Calculated properties

| Crystal | Case | Theory | Greatest force pulling the Mo back [eV/Å] | Rise of the Mo at the greatest force [Å] | Angle of its flight from the normal (as the Mo comes clear) [degrees] | Kinetic energy of its lateral motion (as the Mo comes clear) [eV] | Kinetic energy of the slab (as the Mo comes clear) [eV] | Largest displacement in the slab (as the Mo comes clear) [Å] |
|---|---|---|---|---|---|---|---|---|
| initially bare Mo(110), then modified (added H: 1.2 per nm²) | recoil ejection of Mo from the surface, kick along the outward normal to the Mo atom, which has 10 Mo-Mo and 1 Mo-H bonds to the surface and lies 1.11 Å below the highest atom, 0.84 nm² cell at 0 K, one trajectory after a recoil of 7.981 eV | r2SCAN molecular dynamics | 2.82 | 0.71 | 7 | 0.01 | 0.20 | 0.54 |
| monolayer of MoS2, then modified (S replaced by O: 2.9 per nm²) | recoil ejection of Mo from the surface, kick along the outward normal to the Mo atom, which has 4 Mo-S and 2 Mo-O bonds to the surface and lies 1.66 Å below the highest atom, 1.40 nm² cell at 0 K, one trajectory after a recoil of 19.8 eV | r2SCAN molecular dynamics | 10.99 | 0.62 | 26 | 0.15 | 3.89 | 0.69 |